We ran PET-MAD-S 1.6+D3(BJ) (machine-learned potential) on orthorhombic InAl₅P₆ [C222, No. 21] and found that its bulk modulus is 79 GPa.
When Cd4Mg3ZnS2Te6 [Cm] is calculated with r2SCAN, the electron effective mass is 0.16 electron masses.
We ran PBEsol on cubic Pu [Fm-3m, No. 225] (remark: not the ground state) and found that its magnetic moment is 4.3 μB per atom.
When rhombohedral Sc₂Al₃BN₆ [R3, No. 146] (biaxially strained by +3% in the (0001) plane, cell otherwise fixed) is calculated with HSE06, the theoretical band gap is 4.3 eV.
When tetragonal TaMnCoRh [I-4m2, No. 119] is calculated with PET-OMat-S (machine-learned potential) (remark: doubtful: it relaxed to a cell whose proportions differ from the given one's by over 8%), the formation energy is -0.2 eV per atom.
We ran PET-OMAD-S (machine-learned potential) on PdAg2Se [Cmcm] (-1.5% biaxial strain in the (001) plane) and found that its energy relative to the unstrained cell is 3.122 meV/atom and its mean in-plane stress, positive in tension is -1.903 GPa.
When HgMoO4 [I41/a] is calculated with rVV10, the bulk modulus is 93 GPa.
We ran r2SCAN on hexagonal Ru₂Ge [P6₃/mmc, No. 194] and found that its density of states within about 0.2 eV of the Fermi level is 0.921 states/eV per atom, its spin polarisation near the Fermi level is -49.37 % and its largest spin moment on one atom is 1.169 μB.
We ran MS-PBEl on Y3Cu4Ge4 [Immm] (remark: doubtful: the average over energy may be far from the value at the Fermi level itself, and can even change the other way) and found that its density of states within about 0.4 eV of the Fermi level is 0.232 states/eV per atom.
We ran MACE-MPA-0+D3(BJ) (machine-learned potential) on BaHfAs2O8 [P-3m1] and found that its elastic constant C44 is 38.41 GPa, its Poisson's ratio (Hill average) is 0.267, its longitudinal speed of sound in a polycrystal is 4.754 km/s, its transverse speed of sound in a polycrystal is 2.681 km/s and its elastic Debye temperature is 348.8 K.
When tetragonal ZnAt₂ [I-42d, No. 122] is calculated with HSE06, the electron effective mass is 0.23 electron masses.
We ran r2SCAN on TaPtNi2Al4 [R3m] and found that its formation energy is -0.5 eV per atom.